Simulation summary

Within DFT (LDA), WZ InP (-2.4% axial strain in the [11-20] direction) is found to have an energy relative to the unstrained structure of 4.359 meV/atom and a uniaxial stress (tension positive) of -2.337 GPa.